DFT results

OH-terminated α-cristobalite SiO₂(101) with 4.9 single Si-OH groups per nm², band of the Si-O stretch of OH bonded to Si (mixed with the motion of the slab's own bonds; one mode per cell) at the reacting site after the step O-HfBr3* + H2S → O-HfBr2(SH)* + HBr (earlier: HfBr4 binds at O-H and loses Br as HBr), in-plane cell area of 1.6 nm²
functional: HSE06-D3(BJ)
remark: not checked against measurements; the product may have lower forms
infrared intensity (per cell, field normal to the surface): 53 km/mol